Calculated properties

When Li2RaGeSe4 (I-42m) is calculated with DFT-PBEsol, the electron effective mass m* is 0.39 m_e.

When BaCaO4Pd (#10) is calculated with DFT (LDA), the electron effective mass m* is 1.49 m_e.

We ran DFT-r2SCAN on CaClCs2I3 (#71) and found that its electron effective mass m* is 0.58 m_e.

When BiCsF6Hg (#149) is calculated with DFT-r2SCAN (remark: doubtful), the electron effective mass m* is 8.38 m_e.

We ran DFT (LDA) on Pb4CdS5 (R-3m) (remark: doubtful: the gap is so narrow that the bands may be inverted) and found that its electron effective mass m* is 0.13 m_e.

We ran r²SCAN+D3(BJ) on Br3Cu2I3Te (#1) (remark: doubtful) and found that its electron effective mass m* is 0.56 m_e.

We ran WC on MgSbAs (Pna21) and found that its electron effective mass m* is 0.41 m_e.

We ran DFT-HSE06 on As4BeGe2Zn (#82) and found that its electron effective mass m* is 0.21 m_e.

We ran DFT-r2SCAN on InGaBAs3 (Cm) and found that its electron effective mass m* is 0.26 m_e.

When HfO9Pb3Ti2 (#99) is calculated with DFT-r2SCAN, the electron effective mass m* is 0.90 m_e.

We ran rVV10 on CuMgO4Zn2 (#25) (remark: doubtful: the gap is so narrow that the bands may be inverted) and found that its electron effective mass m* is 0.92 m_e.

When GeMg3Te4 (#121) is calculated with r²SCAN+rVV10, the electron effective mass m* is 0.48 m_e.

We ran DFT-r2SCAN on Cs4H4PdPt (#65) and found that its electron effective mass m* is 0.41 m_e.

We ran rVV10 on GeO8Se2 (#12) and found that its electron effective mass m* is 0.50 m_e.

When Ga4C2SSe (I-4) is calculated with DFT-r2SCAN, the electron effective mass m* is 0.30 m_e.

We ran DFT-PBEsol on AlO6ScW (#163) (remark: doubtful) and found that its electron effective mass m* is 1.10 m_e.

When GeHfO8Sn2 (#35) is calculated with DFT-PBEsol, the electron effective mass m* is 0.27 m_e.

When Au3BiH3La3PSb (#146) is calculated with HSEsol, the electron effective mass m* is 0.25 m_e.

We ran DFT-PBEsol on KLiTe2Zn (#119) and found that its electron effective mass m* is 0.16 m_e.

We ran optB86b-vdW on Cd2Nb2S7 (#12) and found that its electron effective mass m* is 0.35 m_e.

When ordered Na0.5Rb0.5BiTe2 (#5) is calculated with DFT-r2SCAN, the electron effective mass m* is 0.40 m_e.

When NO4Rb2Tl (#44) is calculated with DFT (LDA), the electron effective mass m* is 0.88 m_e.

When Sn2TiO4 (P-3m1) is calculated with r²SCAN+rVV10, the electron effective mass m* is 1.21 m_e.

We ran DFT-r2SCAN on Ga2PbS2Se2 (#66) and found that its electron effective mass m* is 0.39 m_e.

When As2PSr3 (#189) is calculated with TM (remark: doubtful: the gap is so narrow that the bands may be inverted), the electron effective mass m* is 0.20 m_e.

When BiF2O6S2Sb (#6) is calculated with optPBE-vdW, the electron effective mass m* is 0.87 m_e.

When Cd3Mg3S5Se (#156) is calculated with DFT-PBEsol, the electron effective mass m* is 0.19 m_e.

We ran DFT (LDA) on PbSe4Zn3 (#160) and found that its electron effective mass m* is 0.52 m_e.

When BrCl3CsInRb2 (#6) is calculated with DFT (LDA), the electron effective mass m* is 0.61 m_e.

We ran DFT-PBEsol on Al2BiP (#122) (remark: doubtful) and found that its electron effective mass m* is 0.31 m_e.

When Cs2HfLi2Se4 (#21) is calculated with DFT (LDA), the electron effective mass m* is 0.94 m_e.

We ran DFT-HSE06 on Ga2InN4Y (#156) and found that its electron effective mass m* is 0.17 m_e.